Task: estimate the PET-OMAD-S (machine-learned potential) result for GaInCu2O4 in C2/m, #12 (remark: without LO-TO splitting).
Answer: top optical phonon 672 cm⁻¹

Q: What does DFT-PBEsol give for AlNa3AsP in C2/m, #12?
A: The mean electron mass is 0.16 electron masses.

Task: estimate the DFT-r2SCAN result for ordered Hf0.5Ti0.5Si2 in C2/m, #12.
Answer: energy of formation -0.3 eV per atom

Task: estimate the DFT-HSE06 result for PdWTi2 in P4/mmm, #123.
Answer: calculated band gap 0.0 eV

Task: estimate the DFT-PBEsol result for ordered K0.5Na1.5O in P-4m2, #115 (remark: without LO-TO splitting).
Answer: top optical phonon 335 cm⁻¹

Task: estimate the DFT-r2SCAN result for Pt3O8 in R-3.
Answer: energy of formation -0.2 eV per atom

Q: What does MACE-MPA-0 (machine-learned potential) give for HfTiZrN3 in Imm2, #44?
A: The shear modulus (Hill average) is 129.3 GPa, the Young's modulus (Hill average) is 332.5 GPa, the Poisson's ratio (Hill average) is 0.285, the longitudinal speed of sound in a polycrystal is 6.984 km/s, the transverse speed of sound in a polycrystal is 3.827 km/s and the elastic Debye temperature is 566.6 K.

Task: estimate the HSE06+D3(BJ) result for SnZrTe4 in P3m1, #156 (remark: without LO-TO splitting).
Answer: top optical phonon 229 cm⁻¹

Task: estimate the DFT-PBEsol result for CdAu2I4 in P-42m, #111.
Answer: mean electron mass 0.15 electron masses

Q: What does DFT-r2SCAN give for La2Au2SbP in P3m1?
A: The energy of formation is -1.1 eV per atom.

Q: What does DFT-r2SCAN give for ZnNaSeH in R-3m, #166 (+1.5% equibiaxial strain in (11-20))?
A: The volume is 19 Å³ per atom.

Task: estimate the DFT-r2SCAN result for NbCu3 in P63/mmc.
Answer: volume 13 Å³ per atom

Q: What does SCAN+rVV10 give for NiZrSi4 in R-3m, #166?
A: The density of states within about 0.2 eV of the Fermi level is 0.255 states/eV per atom.

Task: estimate the DFT-r2SCAN result for PtTa in P4/nmm, #129 (remark: without LO-TO splitting).
Answer: top optical phonon 182 cm⁻¹

Task: estimate the DFT-PBEsol result for ScIrCoO6 in P312 (on the lattice of LaIrCoO6).
Answer: lowest optical phonon at the zone centre (negative if imaginary) -221.8 cm⁻¹

Q: What does PET-OMAD-S (machine-learned potential) give for TlScSe2 in P63/mmc, #194 (remark: without LO-TO splitting)?
A: The top optical phonon is 283 cm⁻¹.